With r2SCAN+rVV10, we obtain for the reaction O-H* + HfI4 → O-HfI3* + HI at a full inhibitor layer of (dimethylamino)trimethylsilane (bound by SiMe3(NMe2) + H* → SiC3H9* + C2H7N; 2.8 per nm²), less one molecule per cell, on amorphous SiO₂ surface with an OH density of 4.1 nm⁻² (surface cell area 1.45 nm²) (remark: one patch of a glass that a learned potential made; the slab has a lower form) a Bader atomic charge of the O atom taking part in the reaction, at the transition state of -1.46 e, a Bader atomic charge of the H atom taking part in the reaction, at the transition state of 0.28 e, a Bader atomic charge of the Hf atom taking part in the reaction, at the transition state of 2.22 e and a Bader atomic charge of the I atom taking part in the reaction, at the transition state of -0.28 e.